Compound  Symmetry  System  Functional  Work function Φ [eV]
NaPb3  Pm-3m  (111) surface, 16.8 Å film  GGA-PBEsol  3.50